First-principles data

Formula & Case & Method & Remark & Charge state stable for all Fermi levels in the Si band gap [e] \\
\hline
O vacancy close to the Si(001)/HfO2 interface & 0.3 Å into the amorphous HfO2 film, measured from interface 1 (top (001) surface of Si in contact with HfO2), mixed-coordination site (1 Hf, 2 Si) & TASK & one site in one model; shallow levels aren't counted; the defect moves or rebonds away from this site; a nearby site is lower & 0.00 \\
O vacancy close to the Si(001)/SiO2 interface & within a-SiO2, 1.5 Å beyond interface 2, first shell of 2 Si & HISS & one site in one model; shallow levels aren't counted & 0.00 \\
a Si dangling bond (backed by two N and one O) with added OH near the interface of Si2N2O on Si(001) & 3.5 Å into the amorphous Si2N2O from interface 1 & HISS & one site in one model; shallow levels aren't counted; a lower structure may be missing & 0.00 \\
N dangling bond (backed by two Si) with S in place of the N near the interface of Si3N4 on Si(001) & 0.6 angstroms inside the Si3N4 (amorphous) from interface 2 & r2SCAN & one site in one model; shallow levels aren't counted & 0.00 \\
interstitial O near the interfaces of the Si(001)/SiO2/HfO2 stack & 6.5 Å into the Si from interface 1, the upper (001) face of Si against SiO2, bonded to 2 Si at charge 0 & TASK & one site in one model; shallow levels aren't counted & 0.00 \\
Si4O5N2 on (001) silicon & Si dangling bond (backed by three Si, a centre of the Pb family) with added F near the interface, Si side of interface 1, d = 0.9 Å & HISS & one site in one model; shallow levels aren't counted; a lower structure may be missing & 0.00 \\